Computed values

1. cubic triiron silicide(110) slab (No. 225), 7.9 Å slab: r²SCAN electronic DOS in a window of about ±0.2 eV centered on the Fermi energy 0.695 states/eV per atom, DOS spin polarization near EF -44.54 %, maximum local spin moment 2.834 μ_B
2. Hf2VCN2 (Imm2): GGA-PBEsol (remark: not the ground state; doubtful) electronic DOS in a window of about ±0.2 eV centered on the Fermi energy 0.475 states/eV per atom
3. monoclinic Te₄TiV (No. 10), two-dimensional crystal, 2L: PBE+D3(BJ) electronic DOS in a window of about ±0.2 eV centered on the Fermi energy 0.575 states/eV per atom, DOS spin polarization near EF 34.32 %, maximum local spin moment 1.217 μ_B
4. orthorhombic AgAl₂Cu (No. 47): GGA-PBEsol electronic DOS in a window of about ±0.2 eV centered on the Fermi energy 0.283 states/eV per atom, average band velocity magnitude at EF 10.46 10⁵ m/s
5. trigonal CCr₃N₃Ta (No. 156): r²SCAN electronic DOS in a window of about ±0.2 eV centered on the Fermi energy 0.395 states/eV per atom
6. rhombohedral germanium triphosphide(101̄1) slab (No. 166), 5.1 Å slab: GGA-PBE electronic DOS in a window of about ±0.2 eV centered on the Fermi energy 0.217 states/eV per atom
7. PdNi (C2/m), (100) surface, 8.5 Å film: LDA electronic DOS in a window of about ±0.2 eV centered on the Fermi energy 1.705 states/eV per atom, DOS spin polarization near EF -77.42 %, maximum local spin moment 0.836 μ_B
8. trigonal SeSnTe (No. 156), two-dimensional crystal, 4L: PBE+D3(BJ) electronic DOS in a window of about ±0.2 eV centered on the Fermi energy 0.401 states/eV per atom
9. monoclinic Se₂SnTe₂Ti (No. 6), two-dimensional crystal, 2L: LDA electronic DOS in a window of about ±0.2 eV centered on the Fermi energy 0.299 states/eV per atom
10. orthorhombic Ag₂NiPd(110) slab (No. 47), 9.1 Å slab: GGA-PBE electronic DOS in a window of about ±0.2 eV centered on the Fermi energy 1.002 states/eV per atom, DOS spin polarization near EF -65.84 %, maximum local spin moment 0.578 μ_B
11. Mn2NiZn (P4/mmm): GGA-PBEsol electronic DOS in a window of about ±0.2 eV centered on the Fermi energy 0.695 states/eV per atom, average band velocity magnitude at EF 3.694 10⁵ m/s, DOS spin polarization near EF -42.10 %, maximum local spin moment 3.668 μ_B
12. CoFe, (110) thin film, approx. thickness 10 Å, Pt instead of the outermost Fe: GGA-PBE electronic DOS in a window of about ±0.2 eV centered on the Fermi energy 0.876 states/eV per atom, DOS spin polarization near EF -62.12 %, maximum local spin moment 2.783 μ_B